compound & symmetry & method & average distance from the V site to its 4 nearest neighbors [Å] \\
\hline
monoclinic Ag1 I4 V1 & C2, #5 & DFT-PBEsol & 2.565 \\
monoclinic S4 Sn3 Te4 V1 & C2, #5 & DFT-PBEsol & 2.327 \\